{"compound": "clean c-TaN(100) with a distorted structure", "system": "surface Ta atom (bonded to 5 N, and to Ga of the adsorbate; 0.7 Å below the adsorbate-free surface's top heavy atom) beside reacted GaCl3 (split into Cl2Ga (on Ta) and Cl (on Ta)), θ = 0.65 nm⁻²", "method": "PBEsol ΔSCF on r2SCAN+rVV10 geometries", "remark": "its lab check passed, but had no case like this; the thin slab distorts; the surface is metastable, as it has a lower form; the slab is probably too thin, so it may be 0.4 eV off; other products may be lower", "Ta 4f7/2 core-level shift with respect to the substrate line [eV]": -0.37}
{"compound": "Ge(100)-(2×1), with one OH and one H on each dimer, and every OH on the same side of the row", "system": "Ta atom (in C8H24N4Ta; bonded to 4 N, and to O of the surface) of the adsorbed product of the step O-H* + Ta(NMe2)5 → O-Ta(NMe2)4* + HNMe2, coverage 0.78 per nm²", "method": "PBEsol ΔSCF on r2SCAN+rVV10 geometries", "remark": "not checked against measurements; the product may have lower forms; less sure for a transition metal in a compound", "Ta 4f7/2 core-level shift vs. Ta bonded to 5 N in gas-phase pentakis(dimethylamido)tantalum [eV]": -0.23}